DFT results

compound  case  theory  remark  free-surface segregation energy from a substitutional site in bulk W (negative if bound) (solute left where the cleavage finds it) [eV]
Si solute atom at the Σ9 (114) symmetric tilt grain boundary about the [1-10] axis in body-centred cubic W  solute coverage of one atom per 0.85 nm²  r2SCAN  not checked against measurements  -2.78